## orthorhombic IrSi (iridium monosilicide) (Pnma), chlorine trapped by the silicon vacancy, Cl coordinated by 6 Ir and 2 Si
r2SCAN meta-GGA results
remark: not checked against measurements; the small cell strains the interstitial, raising its energy
ZPE-uncorrected E_bind(Cl_i–vacancy) with attraction taken as positive: 4.54 eV
Eb of interstitial Cl to the vacancy (with ZPE, Eb > 0 for attraction): 4.57 eV